DFT results

We ran DFT (PBE) on Y3Sc2Al2N7 (R3m) (-1.5% biaxial strain in the (0001) plane, other dimensions held) and found that its average nearest-neighbour interatomic distance is 2.242 angstrom, its shortest center-to-vertex distance in the Y coordination polyhedron is 2.348 angstrom and its longest Y bond length in the first coordination shell is 2.358 angstrom.
When trigonal In4 S1 Se3 (P3m1) is calculated with HSE06 hybrid DFT, the theoretical band gap is 1.23 eV.
When orthorhombic Be2 F6 Zn1 (C222) (+1.6% biaxial strain in the (001) plane) is calculated with PET-OMat-S (machine-learned potential), the V/N is 15.7 Å3/atom.
We ran r2SCAN meta-GGA on tetragonal O6 Sn1 Sr1 Zr2 (P4/mmm) and found that its mass density is 5.641 g/cc, its average nearest-neighbour interatomic distance is 2.242 angstrom, its a is 4.147 angstrom, its c-axis length is 8.299 angstrom and its average Sn-site bond length (12 nearest neighbors) is 2.954 angstrom.